Calculated properties

compound  symmetry  case  functional  energy difference ΔE with respect to the unstrained lattice [meV/atom]  average in-plane normal stress (+ tensile, − compressive) [GPa]
Rb2InCuCl6  Fm-3m  +2.4% biaxial strain in the (001) plane, other dimensions held  DFT (PBEsol)  3.992  1.019